Simulation summary

baddeleyite (ZrO<sub>2</sub>), pair made of a Cl substitutional on O and an O vacancy, charge 0, spin 1/2, on the O site with 3 Zr at a mean 2.09 Å and the O site with 3 Zr at a mean 2.09 Å, about C1 symmetry, nucleus: Zr with 6 O at 2.03 to 2.32 Å and 1 Cl at 2.47 Å, 4.59 Å from the atom with the most spin; r²SCAN on HSE06 geometries (remark: hardly checked against measurements for such a metal; much of the isotropic part may be the PAW potential's error; the isotropic part is numerically unsure by about 3 MHz; the orbital term is left out, and may be large; the isotropic part lacks core polarization; in a test radical the isotropic part was over 25% off the all-electron value); ⁹¹Zr isotropic hyperfine coupling constant: -5.41 MHz